Simulation summary

r²SCAN predicts that Mg on Hf's site next to Ta on Hf's site in monoclinic HfO2 in P21/c (charge -1) has a Bader atomic charge at a single O site (distance to defect centre: 1.2 Å) of -1.27 e, a Bader atomic charge at a single O site (distance to defect centre: 1.3 Å) of -1.24 e, a Bader atomic charge at a single O site (distance to defect centre: 2.4 Å) of -1.25 e, a Bader atomic charge at a single O site (distance to defect centre: 2.5 Å) of -1.32 e, an average Bader charge of 2 O atoms 2.7 Å from the defect center of -1.35 e and an average Bader charge of 2 O atoms 3.1 Å from the defect center of -1.36 e.

r²SCAN predicts that Si on Ga's site with added H near the interface of Si3N4 on the polar faces of GaN (Ga-face GaN(0001)/Si₃N₄, interface no. 1, 0.8 Å on the GaN side) (remark: one site in one model; its depth differs with its charge; not checked against measurements) has a H passivation (binding) energy vs. interstitial H at 4.9 Å depth in GaN, E_F − E_VBM = 0 in GaN, positive if bound of 1.08 eV and a binding energy of H (positive for bound) referenced to the H interstitial 4.9 Å deep in GaN, E_F at midgap of GaN of 1.08 eV.

PBEsol ΔSCF on r2SCAN geometries gives the (S_As–V_As) defect complex in CuAu-type InGaAs₂ (In and Ga in alternate (001) planes (the real alloy is mostly random), charge 0, atom: S with 2 Ga at 2.41 to 2.42 Å and 1 In at 2.58 Å, part of the defect) (remark: such values missed their lab check, which had only other elements; one k-point can split like atoms by about 0.3 eV) a S 2p core-level binding energy shift relative to substitutional S on the As site in charge state +1 of -0.61 eV.

HSE06 on r2SCAN+rVV10 geometries gives rs-AlN with 12.5 cation% Zn and 12.5 cation% Sn (zero external stress, random alloy modelled by one Al₃₆Zn₆Sn₆N₄₈ SQS) (remark: not checked against measurements) a VBM position with the wurtzite VBM as zero, anion-aligned of 0.03 eV and a CBM offset from the wurtzite phase with alignment at the anions of 1.16 eV.

LAK on r2SCAN geometries gives a Zn atom (bonded to 5 O; to 4 O without the defect; 2.94 Å from the defect) at interstitial H (charge -1; as a hydroxyl; nearest metals Zn at 2.3 Å, Zn at 2.5 Å, Zn at 2.5 Å, Zn at 2.6 Å and Ga at 2.9 Å) in amorphous indium gallium zinc oxide with an atomic ratio of In:Ga:Zn = 1:1:4 (remark: such values missed their lab check; a learned potential made the glass; it may ionize in a larger cell; metals trap two of the electrons, and in HSE06 such forms are almost never as stable as charge +1; includes a lasting rearrangement of the glass) a ⁶⁷Zn quadrupole coupling C_Q (eQV_zz/h) of -15.5 MHz.

r2SCAN+rVV10 gives the reaction SiH2Cl* → SiHCl* + H* (decomposition of an adsorbed fragment; the group's H moves to a surface Si atom that is two bonds from its site) at the two atoms of one dimer (Si-SiH2Cl and Si-Cl) on otherwise clean Si (001)-2×1 surface with +1.5% in-plane lattice strain (2.44 nm² supercell) (remark: this method missed its lab check on barriers; a bare dimer is flat rather than buckled in some state; a ligand bridges two atoms, which the equation doesn't show; a spin crossing wasn't calculated; a state may be no true minimum; its electronic state is in doubt; on this stretched face a flat dimer may be lower; the reference surface relaxed to a lower form) an energy barrier of the reverse step of 0.75 eV.

LAK on r2SCAN geometries gives an O atom (bonded to 2 Ga and 2 Zn; 3.73 Å from the defect) at an O vacancy holding two H (charge 0; as two H on metals; the missing O was bonded to 2 Ga and 1 Zn; nearest metals Ga at 1.7 Å, Ga at 1.9 Å, Zn at 2.0 Å, Zn at 3.0 Å and Ga at 3.1 Å) in amorphous Ga-Zn oxide (Ga:Zn = 2:1) (remark: such values missed their lab check; a learned potential made the glass) an oxygen-17 quadrupolar coupling C_Q of 2.69 MHz.

BEEF-vdW on rev-vdW-DF2 geometries gives an ordered monolayer of the sulfonic acid C18H38O3S (R-SO3H → RSO3* + H*, R = octadecyl, H* on a surface anion) on α-Al₂O₃ (surface orientation (11̄02), no adsorbates) (coverage 2.74 molecules nm⁻², 2 per surface cell) (remark: not checked against measurements) an energy change per molecule on reaction of the gas with the uncoated surface (negative if energy is released) of -4.11 eV.